First-principles data

crystal; system; theory; remark; binding energy (positive if bound) relative to interstitial H 1.8 Å into the amorphous Si3N4 (Fermi level at mid-gap of GaN) [eV]; binding energy (positive if bound) relative to interstitial H 1.8 Å into the amorphous Si3N4 (Fermi level at the CBM of GaN) [eV]
N dangling bond plus added H (two Si back-bonds) near the Si3N4/GaN polar-face interfaces; a-Si3N4/GaN(000-1) N-face, interface 2, 1.8 Å into the a-Si3N4; r²SCAN; "one site in one model; a lower structure may be missing; not checked against measurements"; 0.37; 0.37